Calculated properties

formula	case	theory	remark	ε(+2/0) above E<sub>V</sub> of bixbyite In<sub>2</sub>O<sub>3</sub> [eV]
oxygen vacancy after addition of 2 H in the near-interface region of Al<sub>2</sub>O<sub>3</sub> (amorphous) on In<sub>2</sub>O<sub>3</sub>(001) (bixbyite)	located in bixbyite-type In<sub>2</sub>O<sub>3</sub> at a distance of 0.0 Å from interface 1	HISS	one site in one model; one charge is only metastable; the same calculation in HSE06 missed its lab check	3.65